First-principles data

| formula | space group | method | remark | enthalpy of mixing ΔH_mix from the P-6m2 end members Y4As2S3 and Y4Sb2S3 [meV/atom] |
|---|---|---|---|---|
| hexagonal AsS3SbY4 | No. 187 | revPBE | doubtful: it includes the strain energy of another functional's geometry | 19.70 |